Computed values

According to DD-RSH-CAM, M'-LuTaO4 (biaxially strained by +1.2% in the (100) plane) has a calculated E_g of 7.0 eV.
According to rMS-RPBEl, Br2 Ca3 I1 P1 (#123) has an electron effective mass of 0.41 m0.
At the PBEsol+SOC level, Ca1 Mn2 Sn2 (#139) shows a calculated E_g of 0.0 eV.
According to AM05, Ag3 Hg2 In3 Te8 (#81) (remark: doubtful: it includes the strain energy of another functional's geometry) has a ΔE_f of -0.2 eV/atom.
According to LDA, Ba2 O9 Sr1 W2 (#166) (remark: doubtful) has a hole eff. mass (directional harmonic avg.) of 1.454 m0.
At the PBEsol level, Si-III (+1.5% uniaxial deformation along [001]) (remark: doubtful: differences from other cells or methods may come from unequal k-meshes, smearings or other settings; without LO-TO splitting) shows a highest-frequency Γ mode without LO–TO splitting of 455 1/cm. Measurements on unstrained Si (diamond, Fd-3m) find a highest zone-centre phonon of 15.56 THz (Raman spectroscopy).
According to PBEsol, Au2 Pd3 Ti1 (#65) has a volume per atom of 15 Å^3/atom.
At the PBEsol level, trigonal silver fulminate (AgNCO) (#148) shows a total (electronic + ionic) dielectric constant of 7.
According to PBEsol, Ca1 Ge1 Pd2 Si1 (#107) has a compression modulus of 107 GPa.
According to BLYP, N1 W2 (#194) (biaxially strained by +1.6% in the (0001) plane) has a D(E) averaged from about 0.2 eV below to about 0.2 eV above E_F of 0.766 states/eV per atom, an energy difference ΔE with respect to the unstrained lattice of 11.96 meV/atom and a half-trace of the in-plane stress tensor (compression negative) of 9.051 GPa.
At the PET-MAD-S 1.6 (machine-learned potential) level, Mg1 O8 Sc4 Zn1 (#160) shows a lowest ω_opt(Γ) (< 0 if imaginary) of 143.9 1/cm, a directionally averaged lattice thermal conductivity κ_L at room temperature of 13.43 W/m·K, a κ_L perpendicular to c at room temperature of 13.63 W/m·K, a lattice contribution to the c-axis thermal conductivity at room temperature of 13.04 W/m·K and a directionally averaged lattice thermal conductivity at room temperature without isotope scattering of 13.61 W/m·K.
At the r2SCAN+SOC level, Cu2 In1 Sn4 (#166) (cell parameters taken from AgCu2Sn4) shows a D(E) averaged from about 0.2 eV below to about 0.2 eV above E_F of 0.329 states/eV per atom.
According to HSE06, Zr3Sc3Ru2Rh4 (I4/mmm) has a D(E) averaged from about 0.4 eV below to about 0.4 eV above E_F of 0.347 states/eV per atom.
According to MS1, tetragonal KN3 (#140) (-2% uniaxial deformation along [100]) has a calculated E_g of 4.6 eV.
According to HISS, C1 Ge3 Sn2 (#156) (+2.4% (10-10) biaxial strain, out-of-plane dimension fixed) has a calculated E_g of 0.0 eV.
At the mBEEF level, Co1 Ni3 Ta2 (#166) (remark: doubtful: the cell and its end members may not have kept one structure) shows a mixing energy relative to TaCo2 and TaNi2 in the Fd-3m structure of -5.043 meV/atom.